Simulation summary

According to DFT-r2SCAN, the (10-11) surface of MgZrO3 in R-3 (8.8 Å film) has an electron affinity of 2.4 eV.
According to MGGAC, the (100) surface of LiCdPSe$_{4}$ in No. 82 (12.4 Å film) has an electron affinity of 3.8 eV.
At the r2SCAN+D3(BJ) level, the (110) surface of AgAlO2 in I-42d (7.0 Å film) shows an electron affinity of 4.2 eV.
According to DFT-HSE06, the (11$\bar{2}$0) surface of MgCd$_{2}$Sn$_{2}$Se$_{5}$ in No. 160 (4.1 Å film) has an electron affinity of 3.2 eV.
At the r2SCAN+D3(BJ)-ATM+SOC level, the (110) surface of Ga$_{2}$AlN$_{3}$ in No. 20 (12.7 Å film) shows an electron affinity of 5.5 eV.
At the DFT-HSE06 level, the (100) surface of In$_{5}$P$_{2}$As$_{3}$ in No. 119 (6.4 Å film) shows an electron affinity of 4.3 eV.
According to SG4, a two-dimensional (2D) nanosheet of WMoO$_{6}$ in No. 6 (2 layers) (remark: doubtful) has an electron affinity of 6.8 eV.
At the DFT-HSE06 level, the (110) surface of Cu2ZnGeS2Se2 in Pmn21 (10.0 Å film) shows an electron affinity of 3.5 eV.